r²SCAN-L gives tetragonal Li$_{2}$RbF$_{3}$ (I4/mmm) a heat of formation of -2.95 eV per atom.
TM gives monoclinic Hf$_{2}$Sc$_{2}$O$_{7}$ (C2/m) (remark: doubtful: it includes the strain energy of another functional's geometry) a heat of formation of -3.45 eV per atom.
DFT-PBEsol gives monoclinic InCuCd$_{2}$Se$_{4}$ (Cm) a heat of formation of -0.46 eV per atom.
r²SCAN+SOC predicts that Pt5Se6Te4 (P3m1) (remark: doubtful: it includes the strain energy of another functional's geometry) has a heat of formation of -0.39 eV per atom.